First-principles data

crystal & symmetry & method & remark & mixing enthalpy with respect to P$\bar{4}$m2 Zn$_2$SSe and P$\bar{4}$m2 Mg$_2$SSe [meV atom⁻¹] \\
\hline
MgZn$_3$S$_2$Se$_2$ & Fmm2 & PBEsol0 & doubtful: it includes the strain energy of another functional's geometry & 7.940 \\